First-principles data

transition-state theory on ωB97M-V//r²SCAN+rVV10 predicts that the reaction [C2H3O2]* + Mo(NtBu)2(NMe2)2 → NMe2* + [C2H3O2]Mo(NtBu)2(NMe2) (Mo(NtBu)2(NMe2)2 = bis(tert-butylimido)bis(dimethylamido)molybdenum) at a full inhibitor layer of acetic acid (bound by AcOH + NH2* → C2H3O2* + NH3; 4.3 per nm²) on a-Si3N4 with 4.3 NH2/nm² and 4.3 NH/nm² (supercell area 1.16 nm², p_gas = 10 Pa) (remark: not checked against measurements; an unconfirmed saddle; crowded by its periodic images; its edge-sharing tetrahedra may be unusually reactive; one patch of a glass that a learned potential made; other bonds change too; the slab has a lower form; with estimated vibrations) has a lg(k/s⁻¹) for the reaction starting from the adsorbed state, 250 °C of -10.7.
transition-state theory on optB88-vdW//r²SCAN+rVV10 gives the reaction [C2H5O]* + Mo(PhEt)2 → [C2H5O]Mo(PhEt)* + PhEt (Mo(PhEt)2 = bis(ethylbenzene)molybdenum) at a full inhibitor layer of ethanol (bound by EtOH → C2H5O* + ½ H2; 5.9 per nm²), less one molecule per cell, on clean Mo(110) (supercell area 1.54 nm², p_gas = 10 Pa) (remark: not checked against measurements; from a constrained structure, not a true saddle; the reference layer relaxed to a lower form; with estimated vibrations) a lg(k/s⁻¹) for the reaction starting from the adsorbed state, 250 °C of -11.1.